{"compound": "BaSrAg2SbAs", "space_group": "C2/m", "method": "DFT (r2SCAN)", "formation energy per atom [eV/atom]": -0.91}